According to r2SCAN+rVV10, one Ir atom on free-standing monolayer 1H-MoSe2 with a vacancy of one Mo and three of its Se neighbours (cut from the upper face) (remark: this method missed its lab check; the top is a crossing of two electronic states) has an energy relative to the free atom (at the transition state for passing through) of -7.53 eV, an energy relative to bulk Ir (at the transition state for passing through) of 0.06 eV and an energy relative to an adatom on the pristine sheet (at the transition state for passing through) of -4.63 eV.
According to r2SCAN+rVV10, single Mo atom on suspended pristine single-layer 1H-WSe<sub>2</sub>, 4% biaxial tension applied (remark: this method missed its lab check; may not be converged) has an energy relative to the free atom (at the transition state for passing through) of -0.52 eV and an energy relative to bulk Mo (at the transition state for passing through) of 5.47 eV.
At the RPBE on r2SCAN+rVV10 geometries level, single Li atom on freestanding 1T-HfS<sub>2</sub> monolayer with two S vacancies at nearest sites on opposite faces (remark: the same calculation in r2SCAN+rVV10 missed its lab check) shows an energy relative to the free atom (at the transition state for passing through) of -0.44 eV and an energy relative to an adatom on the pristine sheet (at the transition state for passing through) of 2.16 eV.
At the RPBE on r2SCAN+rVV10 geometries level, one Mg atom on free-standing graphene with a divacancy whose 4 rim atoms are replaced by O (remark: the same calculation in r2SCAN+rVV10 missed its lab check; the top is a crossing of two electronic states; may not be converged) shows an energy relative to the free atom (at the transition state for passing through) of 0.54 eV and an energy relative to an adatom on the pristine sheet (at the transition state for passing through) of 0.49 eV.
According to RPBE on r2SCAN+rVV10 geometries, a single Ir adatom on freestanding graphene with one C vacancy, lattice expanded 2% in both in-plane directions (remark: the same calculation in r2SCAN+rVV10 missed its lab check; the saddle is unconfirmed) has an energy relative to the free atom (at the transition state for passing through) of -6.08 eV and an energy relative to an adatom on the pristine sheet (at the transition state for passing through) of -5.31 eV.
At the rev-vdW-DF2 on r2SCAN+rVV10 geometries level, single Co atom on freestanding 1T-PtS<sub>2</sub> monolayer with two S vacancies at nearest sites on opposite faces (remark: the same calculation in r2SCAN+rVV10 missed its lab check; the saddle is unconfirmed; the empty opening is metastable) shows an energy relative to the free atom (at the transition state for passing through) of -3.21 eV and an energy relative to an adatom on the pristine sheet (at the transition state for passing through) of -0.83 eV.
At the rev-vdW-DF2 on r2SCAN+rVV10 geometries level, single Ca adatom on a free-standing pristine InSe monolayer (remark: the same calculation in r2SCAN+rVV10 missed its lab check; may not be converged) shows an energy relative to the free atom (at the transition state for passing through) of -0.86 eV.
According to rev-vdW-DF2 on r2SCAN+rVV10 geometries, Pt adatom on a free-standing GaSe monolayer containing a single top-layer Se vacancy (remark: the same calculation in r2SCAN+rVV10 missed its lab check; the path crosses beside the opening) has an energy relative to the free atom (at the transition state for passing through) of -3.71 eV.
At the r2SCAN+rVV10 level, one Y atom on free-standing pristine monolayer 1T-PtSe2 (remark: this method missed its lab check; may not be converged) shows an energy relative to the free atom (at the transition state for passing through) of -3.72 eV and an energy relative to bulk Y (at the transition state for passing through) of 0.61 eV.
According to r2SCAN+rVV10, single Mn atom on freestanding 1T-PtS<sub>2</sub> monolayer with two S vacancies at nearest sites on opposite faces (remark: this method missed its lab check; the empty opening is metastable) has an energy relative to the free atom (at the transition state for passing through) of -3.11 eV, an energy relative to bulk Mn (at the transition state for passing through) of 0.35 eV and an energy relative to an adatom on the pristine sheet (at the transition state for passing through) of -0.23 eV.
At the HSE06+rVV10 on r2SCAN+rVV10 geometries level, single Li atom on freestanding 1H-WS<sub>2</sub> monolayer with an S divacancy formed by removing the top and bottom S atoms of one column (remark: the same calculation in r2SCAN+rVV10 missed its lab check; the path crosses beside the opening) shows an energy relative to the free atom (at the transition state for passing through) of 2.65 eV and an energy relative to an adatom on the pristine sheet (at the transition state for passing through) of 4.07 eV.
According to r2SCAN+rVV10, Ni adatom on a free-standing 1H-WSe<sub>2</sub> monolayer containing a single top-layer Se vacancy (remark: this method missed its lab check; the path crosses beside the opening) has an energy relative to the free atom (at the transition state for passing through) of -1.45 eV, an energy relative to bulk Ni (at the transition state for passing through) of 3.40 eV and an energy relative to an adatom on the pristine sheet (at the transition state for passing through) of 1.15 eV.
At the rev-vdW-DF2 on r2SCAN+rVV10 geometries level, one S atom on free-standing pristine monolayer 1H-WS2 (remark: r2SCAN+rVV10 missed the one such barrier measured; bonds of the sheet break open; the guest pulls one of the sheet's atoms from its place; changing places with one of the sheet's atoms may be far easier; changing places with one of the sheet's atoms is probably far easier; partly strain, at r2SCAN+rVV10's lattice constant) shows an energy relative to the free atom (at the transition state for passing through) of 3.68 eV.
At the RPBE on r2SCAN+rVV10 geometries level, one Li atom on free-standing single-layer 1H-MoS<sub>2</sub> with 2 S vacancies at nearest separation across the two faces, at +2% (tensile) biaxial strain (remark: the same calculation in r2SCAN+rVV10 missed its lab check; the path crosses beside the opening) shows an energy relative to the free atom (at the transition state for passing through) of 1.78 eV and an energy relative to an adatom on the pristine sheet (at the transition state for passing through) of 3.50 eV.
According to HSE06+rVV10 on r2SCAN+rVV10 geometries, single Hf atom on freestanding pristine hexagonal bilayer SiO<sub>2</sub> (remark: the same calculation in r2SCAN+rVV10 missed its lab check) has an energy relative to the free atom (at the transition state for passing through) of 0.80 eV.
At the rev-vdW-DF2 on r2SCAN+rVV10 geometries level, single Ta atom on freestanding monolayer 1H-MoS<sub>2</sub> with a top-and-bottom S pair both substituted by O (remark: the same calculation in r2SCAN+rVV10 missed its lab check) shows an energy relative to the free atom (at the transition state for passing through) of -2.50 eV and an energy relative to an adatom on the pristine sheet (at the transition state for passing through) of 0.67 eV.